DFT results

Compound	Symmetry	Method	Average plasma frequency ω_p [eV]
Ta2Se	P4/nmm, #129	r2SCAN, from the Fermi surface	2.77
MnFe2As	P4/mmm, #123	r2SCAN, from the Fermi surface	5.36
Hf3Mo3SiAs2	P-62m, #189	r2SCAN, from the Fermi surface	2.54
TaRh2B2	P31	r2SCAN, from the Fermi surface	1.76